Y4BiS3 (Cmmm, No. 65) by r2SCAN => DOS within ~0.4 eV of EF 0.365 states/eV per atom
(010)-oriented Ag3Al5 surface (Cm, No. 8), 7.3 Å thick layer by r2SCAN => DOS within ~0.2 eV of EF 0.375 states/eV per atom
RbAuS2 (Cmcm), (100) surface, 11.4 Å film by PBEsol => electron affinity (EA) 3.83 eV
NiV2F12 (P-1, No. 2), sheet, 1-layer-thick film by rVV10 => VBM depth below vacuum 8.20 eV
Sc3RuAg2 (P4/mmm), (110) surface, 6.9 Å film by AM05 (remark: doubtful: it includes the strain energy of another functional's geometry) => surface energy σ 1.57 J/m^2
Co6Al3Ga5 (Pm) by HSE06 => DOS within ~0.4 eV of EF 0.454 states/eV per atom
(100)-oriented HfTi2O surface (Cmmm, No. 65), 6.9 Å thick layer by HSEsol+SOC (remark: doubtful: it includes the strain energy of another functional's geometry) => surface energy σ 2.23 J/m^2
Mg2AuAg, (110) film, ca. 9 Å thick, outermost silver exchanged for copper by HSEsol (remark: doubtful) => vacuum work function 3.95 eV
(100)-oriented Ta2NbW5 surface (I4/mmm, No. 139), 4.5 Å thick layer by HSE06 (remark: doubtful: it includes the strain energy of another functional's geometry) => surface energy σ 3.34 J/m^2
(10-10)-oriented SrSn2Se3 surface (P-3m1, No. 164), 11.1 Å thick layer by GW (G₀W₀@r²SCAN) => computed minimum direct band gap 1.393 eV
TaVSi (P-62m, No. 189), neutral antisite vanadium on the Si sublattice (9-fold site), 27-site supercell by PBEsol+DMFT => largest persistent d-electron local moment in the paramagnet 0.406 μ_B, largest instantaneous d-electron local moment 1.895 μ_B
AlB2-type ScB2, point defect Ga_B, 1 out of 16 by r2SCAN => DOS within ~0.4 eV of EF 0.290 states/eV per atom